DFT results

When Mg as a dilute alloying solute in V<sub>5</sub>SiC<sub>2</sub> (I4/mcm, tetragonal) is calculated with r2SCAN, the heat of solution of Mg is 2.00 eV, the heat of solution of Mg at saturation is 2.00 eV and the change of volume by one atom of Mg is 3.9 Å³.